First-principles data

formula; symmetry; system; method; remark; result
KMoO3(IO3); P2_1/c, #14; O 1s core-level photoemission, reference: IrO2, in space group 136; r2SCAN; -; "binding energy from the valence band top 528.18 eV; binding energy shift -1.82 eV; initial state part of the shift -3.17 eV; screening part of the shift 1.35 eV"
cubic pyrochlore Sc2Ge2O7; -; -; r2SCAN; -; formation energy -2.77 eV per atom
Ba2Ru3O10; C2/m, #12; -; r2SCAN; -; "energy above hull 61 meV/atom; cohesive energy 5.09 eV/atom; density 5.74 g/cm³"
GaCrS3; C2/c, #15; -; r2SCAN; without LO-TO splitting; highest zone-center phonon frequency 399 cm⁻¹